Calculated properties

| Formula | Functional | Result |
|---|---|---|
| 1L-Mo0.75W0.25Te2/1L-molybdenum ditelluride | r2SCAN+rVV10 | interfacial binding energy (E_b) 17.0 meV Å⁻²; vdW gap width 3.89 Å; interlayer dipole step 0.0263 eV |
| P63/mmc MgMoN2(0001) on P6322 BaAl2O4(10-10), fit 2 | r2SCAN+rVV10 with HSE06 band edges | barrier height for holes going from MgMoN2 to BaAl2O4 5.75 eV; barrier height for electrons going from BaAl2O4 to MgMoN2 1.39 eV |